DFT results

[r2SCAN] copper (space group Fm-3m, cubic), pair of substitutional Ag and S atoms on the Cu sublattice, cell with 108 lattice sites, actual separation 4.38 Å, nominal site separation 4.37 Å, 2 mutual host neighbours (remark: this method missed its lab check on indium's pairs in Cu and Ag): Eb (positive if bound) = 0.001 eV
[RPBE on r2SCAN+rVV10 geometries] isolated Na atom on suspended defect-free graphene, strained 2% biaxially in tension (remark: the same calculation in r2SCAN+rVV10 missed its lab check; may not be converged): adsorption energy at the most stable site, relative to the isolated atom (positive = bound) = 0.64 eV, penetration transition-state energy vs. free atom = 12.08 eV